gas-phase reaction RuCp2 + SiH(OSiH3)3 → RuHCp + Si(OSiH3)3(cyclo[CHCHCHCHCH]), second reactant: a molecular model of a hydride; surface modeled: silica | r²SCAN-D4//ωB97X-D3(BJ) (remark: not checked against measurements) | transition-state enthalpy at 298 K (relative to the separated reactants, singlet path, step 2 of 2): 186.4 kJ/mol
gas-phase protolysis Si(CH3)3(N(CH3)2) + HI → SiI(CH3)3 + HN(CH3)2 | ωB97M-V//ωB97X-D3(BJ) (remark: this method missed its lab check on activation energies) | transition-state enthalpy at 298 K (relative to the separated reactants, singlet path, step 2 of 2): 10.3 kJ/mol